Crystal; Space group; System; Method; Remark; Formation energy ΔEf with the Fermi level at the center of the bandgap [eV]; Preferred defect charge q with the electron chemical potential at mid-gap [e]
HfZrO4; Cmmm; Al on Zr's site, with the pure elements as reservoirs; rev-vdW-DF2 with HSE06 band edges; not checked against measurements; 2.51; -1